First-principles data

1. freestanding Hf0.5Zr0.5O2 membrane with (100) faces and 6 cation layers, derived from the antipolar orthorhombic Pbca polymorph, Miller indices referred to a 10.0 × 5.2 × 5.1 Å cell, alternating Hf and Zr planes, 1 O each replaced by 2 Cl per surface per 27 Å² cell: r2SCAN+rVV10 (remark: not checked against measurements; the bare film is only metastable) reaction energy relative to the bare film per O replaced by 2 Cl, consuming HCl and releasing H2O (negative if favorable) -1.687 eV, ionization energy shift with respect to the bare film (referenced to the bulk band edge, average of both faces) 1.15 eV
2. a free-standing (011) film of 8 cation layers cut from polar orthorhombic (Pca21) ZrO2, polar axis c, with 1 × (Cl⁻ added on the positive face and H⁺ added on the negative face) per 38 Å² cell: one-shot HSE06 on r2SCAN+rVV10 orbitals and geometries (remark: not checked against measurements; the bare film is only metastable) E_ads per charge pair put on the faces of the bare film by taking up HCl (negative if favourable) -2.855 eV
3. substrate-free HfO2 film with a thickness of 6 cation layers, cut parallel to the (011) plane of the polar Pca21 crystal, polar c axis, 37 Å² surface cell with 3 H2O adsorbed per face and 1 H⁺ moved from the P+ face to the P− face: HSE06 on r2SCAN+rVV10 geometries (remark: not checked against measurements; the bare film is only metastable) cumulative H2O adsorption energy per cell on the initially bare film (negative if energetically favoured) -8.704 eV